We ran GGA-PBEsol on ScGa$_3$N$_4$ (P-43m, No. 215) and found that its median photon energy of the optical transitions is 6.190 eV and its alloy formation enthalpy from the F-43m parent compounds ScN and GaN is 63.83 meV/atom.
When SrPbCa$_2$Zn$_2$S$_6$ (Amm2, No. 38) is calculated with HSE, the median photon energy of the optical transitions is 6.435 eV.
We ran GGA-PBEsol on Pb$_4$Sn$_4$Se$_2$Te$_3$S$_3$ (Pm, No. 6) and found that its median photon energy of the optical transitions is 1.707 eV and its alloy formation enthalpy from the R3m parent compounds Pb$_2$Sn$_2$SeTe$_3$ and Pb$_2$Sn$_2$SeS$_3$ is 46.07 meV/atom.
We ran r²SCAN on Zn$_4$S$_3$Se (Cm, No. 8) and found that its median photon energy of the optical transitions is 6.558 eV.